Calculated properties

SrPdO3 [C2/m]
functional: r2SCAN meta-GGA
shortest distance from Pd to its first shell of neighbours: 1.995 Å
longest distance from Pd to its first shell of neighbours: 2.024 Å

monoclinic PdGeS4 [P2/m]
functional: r2SCAN+rVV10
shortest distance from Pd to its first shell of neighbours: 2.378 Å
longest distance from Pd to its first shell of neighbours: 2.386 Å